Calculations on a P atom occupying a N lattice site (site 2 of 5) in triclinic Sr3Ga3N5 (space group P-1) (sublattice concentration 1/20) with DD-r2SCANH yield a calculated widest gap near the Fermi level of 2.917 eV and a calculated gap between filled and empty levels of 2.917 eV.